Simulation summary

Crystal  Symmetry  Functional  Result  measured
Mo<sub>2</sub>B<sub>2</sub>TeSe<sub>5</sub>  P3m1  r2SCAN+D4  DOS effective mass of electrons m<sub>de</sub> 1.62 m₀; minimum interband spacing to the next-higher band over near-edge electron states 0.16 eV; m*<sub>e</sub> along the lightest axis 0.52 m₀; energy of the next band above the CBM at the same k-point, relative to the CBM 0.16 eV; DOS effective mass m<sub>d</sub>* for holes 1.34 m₀; minimum energy spacing between the highest and second-highest valence bands near the band edge 0.00 eV  -
NaZnAs  Pnma  r2SCAN+rVV10  DOS effective mass of electrons m<sub>de</sub> 0.08 m₀; m*<sub>e</sub> along the lightest axis 0.07 m₀; maximum directional electron effective mass 0.11 m₀; energy of the next band above the CBM at the same k-point, relative to the CBM 0.24 eV; DOS effective mass m<sub>d</sub>* for holes 1.32 m₀; hole effective mass in the lightest direction 0.62 m₀  -
SrSnO<sub>3</sub>  Imma  DFT (r2SCAN)  DOS effective mass of electrons m<sub>de</sub> 0.34 m₀; m*<sub>e</sub> along the lightest axis 0.30 m₀; maximum directional electron effective mass 0.37 m₀; energy of the next band above the CBM at the same k-point, relative to the CBM 3.85 eV; DOS effective mass m<sub>d</sub>* for holes 4.75 m₀; hole effective mass in the lightest direction 1.31 m₀  -
columbite-type SnO<sub>2</sub>  -  DFT (r2SCAN)  DOS effective mass of electrons m<sub>de</sub> 0.21 m₀; m*<sub>e</sub> along the lightest axis 0.21 m₀; maximum directional electron effective mass 0.22 m₀; energy of the next band above the CBM at the same k-point, relative to the CBM 4.92 eV; DOS effective mass m<sub>d</sub>* for holes 9.69 m₀; hole effective mass in the lightest direction 3.20 m₀  SnO2 (P42/mnm): electron mass = 0.3 m_e (density-of-states)
Zn<sub>2</sub>GeSiAs<sub>4</sub>  C2  r2SCAN+rVV10  DOS effective mass of electrons m<sub>de</sub> 0.16 m₀; m*<sub>e</sub> along the lightest axis 0.14 m₀; maximum directional electron effective mass 0.15 m₀; energy of the next band above the CBM at the same k-point, relative to the CBM 0.23 eV; DOS effective mass m<sub>d</sub>* for holes 0.37 m₀; hole effective mass in the lightest direction 0.26 m₀  -
RbSnBr<sub>3</sub>  R3c  r2SCAN+rVV10  DOS effective mass of electrons m<sub>de</sub> 2.78 m₀; m*<sub>e</sub> along the lightest axis 0.79 m₀; maximum directional electron effective mass 1.19 m₀; energy of the next band above the CBM at the same k-point, relative to the CBM 0.12 eV; DOS effective mass m<sub>d</sub>* for holes 0.56 m₀; hole effective mass in the lightest direction 0.53 m₀  -
Ca<sub>3</sub>PbSe<sub>4</sub>  I4/mmm  r2SCAN+rVV10  DOS effective mass of electrons m<sub>de</sub> 0.46 m₀; m*<sub>e</sub> along the lightest axis 0.15 m₀; maximum directional electron effective mass 1.39 m₀; energy of the next band above the CBM at the same k-point, relative to the CBM 0.32 eV; DOS effective mass m<sub>d</sub>* for holes 0.98 m₀; hole effective mass in the lightest direction 0.14 m₀  -
LiBiTe<sub>2</sub>  I4<sub>1</sub>/amd  DFT (r2SCAN)  DOS effective mass of electrons m<sub>de</sub> 0.72 m₀; lightest-direction m<sub>e</sub>* (r2SCAN) 0.06 m₀; largest principal electron effective mass (r²SCAN) 0.87 m₀; energy of the next band above the CBM at the same k-point, relative to the CBM 0.20 eV; DOS effective mass m<sub>d</sub>* for holes 2.04 m₀; hole effective mass in the lightest direction 0.40 m₀  -
FeCr2Se4  C2/m  DFT (r2SCAN)  DOS effective mass of electrons m<sub>de</sub> 11.84 m₀; m*<sub>e</sub> along the lightest axis 5.28 m₀; maximum directional electron effective mass 33.35 m₀; energy of the next band above the CBM at the same k-point, relative to the CBM 0.19 eV; DOS effective mass m<sub>d</sub>* for holes 3.39 m₀; hole effective mass in the lightest direction 1.16 m₀  -
TlCl  Cmcm  r2SCAN+rVV10  DOS effective mass of electrons m<sub>de</sub> 0.56 m₀; m*<sub>e</sub> along the lightest axis 0.31 m₀; maximum directional electron effective mass 0.38 m₀; energy of the next band above the CBM at the same k-point, relative to the CBM 0.96 eV; DOS effective mass m<sub>d</sub>* for holes 0.89 m₀; hole effective mass in the lightest direction 0.37 m₀  TlCl (CsCl structure, Pm-3m): hole mass = 0.98 m_e (along perpendicular, polaron mass, X point); TlCl (Pm-3m): electron mass = 0.56 m_e (polaron mass, low temperature, cyclotron resonance)
Li4Mn2CuAs3  P63/mmc  DFT (r2SCAN)  DOS effective mass of electrons m<sub>de</sub> 7.60 m₀; m*<sub>e</sub> along the lightest axis 2.46 m₀; maximum directional electron effective mass 4.47 m₀; energy of the next band above the CBM at the same k-point, relative to the CBM 0.04 eV; DOS effective mass m<sub>d</sub>* for holes 1.24 m₀; hole effective mass in the lightest direction 0.21 m₀  -
LiScPdSn  F-43m  r2SCAN+rVV10  DOS effective mass of electrons m<sub>de</sub> 4.71 m₀; m*<sub>e</sub> along the lightest axis 0.91 m₀; maximum directional electron effective mass 0.91 m₀; energy of the next band above the CBM at the same k-point, relative to the CBM 1.13 eV; DOS effective mass m<sub>d</sub>* for holes 2.01 m₀; hole effective mass in the lightest direction 0.37 m₀  -
In<sub>2</sub>Te<sub>3</sub>Se<sub>2</sub>  Cmc2<sub>1</sub>  r2SCAN+rVV10  DOS effective mass of electrons m<sub>de</sub> 0.36 m₀; m*<sub>e</sub> along the lightest axis 0.28 m₀; maximum directional electron effective mass 0.69 m₀; energy of the next band above the CBM at the same k-point, relative to the CBM 0.44 eV; DOS effective mass m<sub>d</sub>* for holes 1.69 m₀; hole effective mass in the lightest direction 0.19 m₀  -
Ba<sub>2</sub>FeIO<sub>6</sub>  Fm-3m  DFT (r2SCAN)  DOS effective mass of electrons m<sub>de</sub> 3.64 m₀; m*<sub>e</sub> along the lightest axis 3.41 m₀; maximum directional electron effective mass 3.41 m₀; energy of the next band above the CBM at the same k-point, relative to the CBM 0.15 eV; DOS effective mass m<sub>d</sub>* for holes 0.72 m₀; hole effective mass in the lightest direction 0.32 m₀  -
PbLuCuSe<sub>3</sub>  Cmcm  DFT (r2SCAN)  DOS effective mass of electrons m<sub>de</sub> 2.031 m₀; m*<sub>e</sub> along the lightest axis 0.42 m₀; maximum directional electron effective mass 0.726 m₀; energy of the next band above the CBM at the same k-point, relative to the CBM 0.85 eV; DOS effective mass m<sub>d</sub>* for holes 1.284 m₀; hole effective mass in the lightest direction 0.448 m₀  -
delafossite AgAlO<sub>2</sub>  R-3m  DFT (r2SCAN)  DOS effective mass of electrons m<sub>de</sub> 0.65 m₀; m*<sub>e</sub> along the lightest axis 0.27 m₀; maximum directional electron effective mass 1.06 m₀; DOS effective mass m<sub>d</sub>* for holes 9.54 m₀; hole effective mass in the lightest direction 1.32 m₀; m<sub>h</sub>* along the heaviest direction 1.47 m₀  -
BaSrIn<sub>4</sub>P<sub>4</sub>  P-3m1  DFT (r2SCAN)  DOS effective mass of electrons m<sub>de</sub> 1.19 m₀; m*<sub>e</sub> along the lightest axis 0.37 m₀; maximum directional electron effective mass 1.05 m₀; energy of the next band above the CBM at the same k-point, relative to the CBM 0.47 eV; DOS effective mass m<sub>d</sub>* for holes 0.25 m₀; hole effective mass in the lightest direction 0.08 m₀  -
Ga<sub>2</sub>SiO<sub>5</sub>  Pnnm  DFT (r2SCAN)  DOS effective mass of electrons m<sub>de</sub> 0.38 m₀; m*<sub>e</sub> along the lightest axis 0.36 m₀; maximum directional electron effective mass 0.40 m₀; energy of the next band above the CBM at the same k-point, relative to the CBM 2.55 eV; DOS effective mass m<sub>d</sub>* for holes 7.13 m₀; hole effective mass in the lightest direction 3.38 m₀  -
Ga<sub>7</sub>Sb<sub>5</sub>Se<sub>2</sub>I<sub>2</sub>  Imm2  r2SCAN+rVV10  DOS effective mass of electrons m<sub>de</sub> 0.14 m₀; m*<sub>e</sub> along the lightest axis 0.10 m₀; maximum directional electron effective mass 0.31 m₀; energy of the next band above the CBM at the same k-point, relative to the CBM 0.35 eV; DOS effective mass m<sub>d</sub>* for holes 0.49 m₀; hole effective mass in the lightest direction 0.07 m₀  -
Sr<sub>4</sub>Bi<sub>2</sub>O  I4/mmm  r2SCAN+rVV10  DOS effective mass of electrons m<sub>de</sub> 0.30 m₀; m*<sub>e</sub> along the lightest axis 0.19 m₀; maximum directional electron effective mass 0.90 m₀; energy of the next band above the CBM at the same k-point, relative to the CBM 0.37 eV; DOS effective mass m<sub>d</sub>* for holes 0.82 m₀; hole effective mass in the lightest direction 0.30 m₀  -
Sr3PbS4  I4/mmm  DFT (r2SCAN)  DOS effective mass of electrons m<sub>de</sub> 0.60 m₀; m*<sub>e</sub> along the lightest axis 0.20 m₀; maximum directional electron effective mass 2.26 m₀; energy of the next band above the CBM at the same k-point, relative to the CBM 0.13 eV; DOS effective mass m<sub>d</sub>* for holes 0.75 m₀; hole effective mass in the lightest direction 0.20 m₀  -
YCuTe<sub>2</sub>  P6<sub>3</sub>mc  r2SCAN+rVV10  DOS effective mass of electrons m<sub>de</sub> 1.66 m₀; m*<sub>e</sub> along the lightest axis 0.47 m₀; maximum directional electron effective mass 0.91 m₀; energy of the next band above the CBM at the same k-point, relative to the CBM 0.14 eV; DOS effective mass m<sub>d</sub>* for holes 0.86 m₀; hole effective mass in the lightest direction 0.33 m₀  -
SrLaCrS<sub>4</sub>  I4mm  r2SCAN+rVV10  DOS effective mass of electrons m<sub>de</sub> 1.12 m₀; m*<sub>e</sub> along the lightest axis 0.32 m₀; energy of the next band above the CBM at the same k-point, relative to the CBM 0.75 eV; DOS effective mass m<sub>d</sub>* for holes 5.98 m₀; hole effective mass in the lightest direction 1.23 m₀; m<sub>h</sub>* along the heaviest direction 5.65 m₀  -
Ge2P2Se6  R-3  r2SCAN+rVV10  DOS effective mass of electrons m<sub>de</sub> 0.72 m₀; m*<sub>e</sub> along the lightest axis 0.30 m₀; maximum directional electron effective mass 3.18 m₀; energy of the next band above the CBM at the same k-point, relative to the CBM 1.09 eV; DOS effective mass m<sub>d</sub>* for holes 4.52 m₀; hole effective mass in the lightest direction 0.69 m₀  -